Calculated properties

compound  case  theory  remark  energy change on ligand uptake [eV]
amorphous AlF3  reaction AlBr2* + F* + HBr(g) → AlBr3* + HF(g) at a top Al atom (originally bonded to 5 F), 1.39 nm² cell  rev-vdW-DF2//r²SCAN+rVV10  not checked against measurements; a state may be metastable; one site of one small amorphous model  1.12